Simulation summary

We ran PBEsol on HSE06 geometries on a Ga dangling bond (backed by three N) with Si in place of the Ga (charge 0; 0.7 Å into the GaN from the interface at the Ga face (0001) of GaN; nearest its centre are Si at 0.0 Å, N at 1.9 Å and N at 1.9 Å) in a stack of Al₂SiO₅ on (0001)-oriented GaN (remark: atoms' shifts narrowly missed their lab check; one small model of the interface) and found that its initial-state N 1s binding-energy shift caused by the defect (one atom 1.9 Å from the defect's centre, the lower in value of 2 sorts there) is 0.09 eV, its initial-state N 1s binding-energy shift caused by the defect (mean over 2 atoms 1.9 Å from the defect's centre, the higher in value of 2 sorts there) is 0.30 eV, its initial-state Ga 2p binding-energy shift caused by the defect (one atom 3.1 Å from the defect's centre, the lower in value of 2 sorts there) is 0.11 eV, its initial-state Ga 2p binding-energy shift caused by the defect (one atom 3.1 Å from the defect's centre, the higher in value of 2 sorts there) is 0.17 eV, its initial-state O 1s binding-energy shift caused by the defect (one atom 3.1 Å from the defect's centre) is -0.01 eV and its initial-state Ga 2p binding-energy shift caused by the defect (mean over 3 atoms 3.2 Å from the defect's centre) is 0.16 eV.